Computed values

4H-SiC, Cl–H defect pair (Cl_C–Hᵢ), 4H polytype, charge -1, C1 but nearly Cs symmetry, local vibrational mode: the highest of 3, mainly a stretch of Si-H by r²SCAN => change in harmonic wavenumber upon deuteration at the defect's H site -621.3 1/cm, harmonic frequency ratio r = ω(H)/ω(D) for deuterium substitution of the defect's hydrogen 1.397
alpha-quartz SiO₂ (P3₂21), B–Cu defect pair (B_Si–Cuᵢ), charge 0, C1 symmetry, local vibrational mode: the 4th highest of 4, in a phonon gap by r²SCAN (remark: its lab check passed, but had no case like this; may lie within the host's longitudinal optical band) => harmonic vibrational frequency shift on substituting ¹⁰B for the defect's ¹¹B 26.2 1/cm
wurtzite GaN, B–Zn defect pair (B_Ga–Zn_Ga), charge -1, C1 symmetry, local vibrational mode: the 2nd highest of 8 by r²SCAN (remark: may lie within the host's longitudinal optical band) => harmonic vibrational frequency shift on substituting ¹⁰B for the defect's ¹¹B 11.8 1/cm
β-Si3N4 (P63/m), C on N's site next to a vacancy of N, charge 0, Cs symmetry, local vibrational mode: the only one, mainly a stretch of Si-C by r²SCAN => change in harmonic wavenumber when the defect's carbon-12 atom is replaced by carbon-13 -34.3 1/cm, ²⁸Si→³⁰Si isotope shift of the harmonic frequency for one Si atom 1.68 Å from the defect's C -7.2 1/cm
monoclinic HfO₂, Si–Sr defect pair (Si_Hf–Sr_Hf), charge -2, C1 symmetry, local vibrational mode: the 2nd highest of 3 by r²SCAN (remark: its lab check passed, but had no case like this) => ²⁸Si→³⁰Si isotope shift of the harmonic frequency for the defect's Si atom -6.7 1/cm